When the band of the Mo-O stretch of O bonded to Mo and Si (mixed with the Si-O stretch of O bonded to Mo and Si; one mode per cell) at the reacting site before the step O-MoCl4* + N2H4 → O-MoCl3(NHNH2)* + HCl (earlier: MoCl5 binds at O-H and loses Cl as HCl) on Q³ α-cristobalite SiO<sub>2</sub>(101) surface (4.9 SiOH nm⁻²) (1.6 nm² per periodic cell) is calculated with rev-vdW-DF2 (remark: such values missed their lab check in r2SCAN+rVV10), the harmonic wavenumber is 928 cm-1.